Calculations on an In atom (bonded to 4 O and 1 H; to 5 O without the defect; 1.89 Å from the defect) at an O vacancy holding one H (charge +1; as H on metal; the missing O was bonded to 2 In, 1 Ga and 1 Zn; nearest metals In at 2.0 Å, Zn at 2.1 Å, Ga at 2.2 Å, In at 2.8 Å and Zn at 3.2 Å) in amorphous InGaZnO4 with LAK on r2SCAN geometries (remark: such values missed their lab check, which had only other elements; a learned potential made the glass) yield a quadrupole coupling C_Q of ¹¹⁵In of -123 MHz.